First-principles data

r2SCAN+rVV10 run on (100)-oriented Se3Sn2 surface in Pnma, terminated by Sn (out of SnSe), with Se (out of SnSe), Se, Sn (out of SnSe), Se (out of SnSe) and SnSe beneath finished: surface energy = 0.32 J/m2
r2SCAN+rVV10 run on MoSeS in P-3m1, (0001) surface, ending in Se over Mo finished: surface energy = 0.20 J/m2
r2SCAN meta-GGA run on (100)-oriented delta-InNi surface in Pm-3m, terminated by a half-occupied layer of Ni, with In beneath finished: surface energy = 1.52 J/m2
r2SCAN meta-GGA run on (0001)-oriented O3RuSr surface in R-3c, terminated by a half-occupied layer of Ru, with SrO3 beneath finished: surface energy = 1.44 J/m2
r2SCAN meta-GGA run on (001)-oriented CaCoN3 surface in C2/m, N-terminated, with N beneath finished: surface energy = 0.52 J/m2
r2SCAN meta-GGA run on (10-10)-oriented CoIn3Y8 surface in P63mc, terminated by 2 Y, with Y beneath finished: surface energy = 1.17 J/m2
r2SCAN meta-GGA run on HfTi6Sn4 in R-3m, (0001) surface, ending in Sn over 3 Ti finished: surface energy = 1.33 J/m2
r2SCAN meta-GGA run on (10-10)-oriented Ga2Np surface in P6/mmm, Ga-terminated, with Np beneath finished: surface energy = 1.49 J/m2
r2SCAN meta-GGA run on (10-11)-oriented Ru surface in P63/mmc, terminated by a half-occupied layer of Ru, with Ru and Ru beneath finished: surface energy = 2.94 J/m2
r2SCAN meta-GGA run on MgAl2S4 in Pnma, (100) surface, ending in Mg over 2 S finished: surface energy = 0.58 J/m2
r2SCAN meta-GGA run on (001)-oriented Al2Pt2Sr surface in I4/mmm, terminated by a half-occupied layer of Sr, with Pt beneath finished: surface energy = 1.13 J/m2
r2SCAN+rVV10 run on CdIn2SiAs4 in I-42m, (001) surface, ending in half a plane of In over 2 As finished: surface energy = 0.89 J/m2